DFT results

ScPdGa5 in P4/mmm by r²SCAN => density of states within about 0.4 eV of the Fermi level 0.313 states/eV per atom
HfTiW14 in Cmmm, neutral missing tungsten atom (v_W) (site 3 of 6), 32-atom simulation cell by GGA-PBEsol => density of states within about 0.4 eV of the Fermi level 0.567 states/eV per atom
TaZn7 in Fm-3m by DFT-LDA => density of states within about 0.4 eV of the Fermi level 0.345 states/eV per atom
V2Pd9Bi in P4/mmm, neutral missing palladium atom (Va_Pd) (site 4 of 4), 24-atom simulation cell by r²SCAN (remark: doubtful) => density of states within about 0.4 eV of the Fermi level 0.782 states/eV per atom, spin polarisation near the Fermi level 51.19 %, net spin moment of the cell 7.259 μB
BaSrZn2 in R3m, neutral Ba vacancy, 28-atom cell by r²SCAN+SOC => density of states within about 0.4 eV of the Fermi level 0.880 states/eV per atom
Ti2Nb2GaC3 in P63/mmc by GGA-PBEsol => density of states within about 0.4 eV of the Fermi level 0.449 states/eV per atom
Zn25Cd2 in Cm, two widely spaced dopants by DFT-LDA (remark: doubtful: the cells may differ in a second way, such as a distortion that only some of them made, so their differences needn't come from the stated change) => density of states within about 0.4 eV of the Fermi level 0.218 states/eV per atom
Ni6InSb in P-6m2, neutral hydrogen interstitial (H_i), 24-atom simulation cell by r²SCAN => density of states within about 0.4 eV of the Fermi level 0.771 states/eV per atom
Y2Rh5P2 in P4/mmm, tellurium-on-phosphorus substitution (Te_P), 1/8 substitution by r²SCAN+SOC => density of states within about 0.4 eV of the Fermi level 0.445 states/eV per atom
Y2PdAu3Ga4 in P-4m2, neutral missing gold atom (v_Au) (4-fold site), 30-atom simulation cell by r²SCAN => density of states within about 0.4 eV of the Fermi level 0.416 states/eV per atom
Ag5Cu4 in R3, cadmium-on-silver substitution (Cd_Ag) (site 1 of 3), 1/20 substitution by AM05 => density of states within about 0.4 eV of the Fermi level 0.285 states/eV per atom
ZrV3Co2 in Fmm2 by r²SCAN-L => density of states within about 0.4 eV of the Fermi level 1.196 states/eV per atom
Sc2IrCo in Fm-3m, neutral cobalt on the iridium site (Co_Ir), 32-atom simulation cell by AM05 => density of states within about 0.4 eV of the Fermi level 0.467 states/eV per atom, spin polarisation near the Fermi level 8.11 %, net spin moment of the cell 2.128 μB, largest spin moment on one atom 0.442 μB
Ca5Ag3 in Fmmm by r²SCAN-L => density of states within about 0.4 eV of the Fermi level 0.693 states/eV per atom
HfZr7N8 in C2/m, carbon-on-nitrogen substitution (C_N) (site 4 of 4), 1/24 substitution by HSE12 => density of states within about 0.4 eV of the Fermi level 0.259 states/eV per atom
Hf3Au2CuAl3 in P31m by r²SCAN+SOC => density of states within about 0.4 eV of the Fermi level 0.413 states/eV per atom
Y4CoCu3 in Pmm2, iron-on-copper substitution (Fe_Cu) (site 3 of 3), 1/12 substitution by GGA-PBEsol => density of states within about 0.4 eV of the Fermi level 0.852 states/eV per atom
CaNbSi2O7 in C2, neutral hydrogen interstitial (H_i), 33-atom simulation cell by HISS => density of states within about 0.4 eV of the Fermi level 0.247 states/eV per atom
2H-TaS2 in P63/mmc, Sb substituting for S, 1 in 16 by r²SCAN+D3(BJ) (remark: doubtful: the cells may differ in a second way, such as a distortion that only some of them made, so their differences needn't come from the stated change) => density of states within about 0.4 eV of the Fermi level 0.570 states/eV per atom
Ba4MgIn in P4/mmm, neutral missing barium atom (v_Ba) (4-fold site), 24-atom simulation cell by HSE => density of states within about 0.4 eV of the Fermi level 0.936 states/eV per atom
GeCr2VSeS5 in P1 by r²SCAN => density of states within about 0.4 eV of the Fermi level 0.294 states/eV per atom, spin polarisation near the Fermi level 37.49 %, largest spin moment on one atom 2.984 μB
NiCu in P63/mmc, neutral missing copper atom (v_Cu), 36-atom simulation cell by GGA-PBEsol => density of states within about 0.4 eV of the Fermi level 1.269 states/eV per atom
Nb2V2CN3 in P3m1, neutral native nitrogen interstitial (N_i), 32-atom simulation cell by r²SCAN => density of states within about 0.4 eV of the Fermi level 0.364 states/eV per atom
Ga2AlAs3 in F222 by OFR2 => density of states within about 0.4 eV of the Fermi level 0.337 states/eV per atom